Simulation summary

Q: What does GW (G0W0@HSE06) give for 6H-SiC (P63mc) (+2.4% biaxial strain in the (0001) plane, other dimensions held)?
A: The computed band gap is 3.04 eV.
In the lab, unstrained SiC (6H, P63mc) shows a band gap of 3.0 eV (indirect).

Task: estimate the B3LYP result for AlB2N3 (Cmc21) (+3% biaxial strain in the (001) plane, other dimensions held).
Answer: computed band gap 6.19 eV

Task: estimate the r2SCAN+rVV10 result for Ta₂Ni₃Ir (R-3m, #166).
Answer: computed band gap 0.00 eV

Q: What does HISS give for YbLuCo₄ (I-4m2, #119)?
A: The computed band gap is 0.00 eV.

Q: What does mBJ give for SnSi₂Ge₃ (I-4m2, #119) (+1% uniaxial strain along [001])?
A: The computed band gap is 0.78 eV.

Q: What does HSE06 hybrid DFT give for SrPt₂SiAl (I-4m2, #119)?
A: The computed band gap is 0.00 eV.

Task: estimate the HISS+SOC result for Pb3SnS2Se2 (R-3m).
Answer: computed band gap 0.20 eV

Task: estimate the HSE06 hybrid DFT result for Mg₂HgZnTe₄ (I-42m, #121).
Answer: computed band gap 1.84 eV

Q: What does HSE06 hybrid DFT give for CaMgPtGaO₆ (R3, #146)?
A: The computed band gap is 0.00 eV.

Task: estimate the GAM result for Sc₃CoAl₃Ga₂ (P-62m, #189).
Answer: computed band gap 0.00 eV

Q: What does HSE06 hybrid DFT give for ordered In₀.₇₅Ga₀.₂₅N (P-43m, #215)?
A: The computed band gap is 0.97 eV.

Task: estimate the r2SCAN meta-GGA result for SiSeS (I2₁2₁2₁, #24).
Answer: computed band gap 2.95 eV

Q: What does r2SCAN meta-GGA give for InAl₂P₂Sb (Cm, #8) (+1.2% uniaxial strain along [100])?
A: The computed band gap is 1.32 eV.

Q: What does GW (G0W0@r2SCAN) give for Bi₂P₂Te₄I₃Br (Cm, #8)?
A: The computed band gap is 1.07 eV.

Q: What does r2SCAN meta-GGA give for ordered GaP₀.₅Sb₀.₅ (Cm, #8)?
A: The computed band gap is 0.69 eV.

Q: What does RS-DDH give for Mg₄SiGeO₈ (F-43m, #216)?
A: The computed band gap is 7.41 eV.

Q: What does HSE06 hybrid DFT give for NbZrN (P4/nmm) (on the lattice of NbMoN)?
A: The computed band gap is 0.00 eV.

Q: What does HISS give for BaPbO₃ (R3m, #160) (remark: doubtful)?
A: The computed band gap is 0.29 eV.

Q: What does HSE06 hybrid DFT give for SrCuH4 (I4/mcm)?
A: The computed band gap is 0.00 eV.

Task: estimate the r2SCAN+D3(BJ) result for La₃YO₄Br₂I₂ (I4mm, #107).
Answer: computed band gap 3.82 eV

Q: What does HSE06 hybrid DFT give for PdNi₂InSb (P3m1, #156)?
A: The computed band gap is 0.00 eV.

Q: What does DFT-LDA give for ordered Mo₀.₅W₀.₅Rh₃ (P-6m2, #187)?
A: The computed band gap is 0.00 eV.

Task: estimate the rev-vdW-DF2 result for Ca4SeTe3 (Cmmm).
Answer: computed band gap 1.50 eV

Task: estimate the HSE06 hybrid DFT result for Pt5Au (P4/mmm) (-2.4% biaxial strain in the (001) plane).
Answer: computed band gap 0.00 eV